DFT results

Formula & Symmetry & Method & Remark & Result \\
\hline
MnO₃Pb & R3̄ & optB88-vdW & - & theoretical minimum direct band gap 1.701 eV \\
As₃GaIn₃Sb & Amm2 & PET-OMat-S (machine-learned potential) & - & elastic Debye temperature θD 235.1 K \\
BKS₄Si & I4̄ & PBEsol & without LO-TO splitting & highest optical phonon frequency at Γ 598 1/cm \\
AsIn₄PSb₂ & P4̄m2 & SCAN+rVV10 & - & V/N 30.4 Å3/atom \\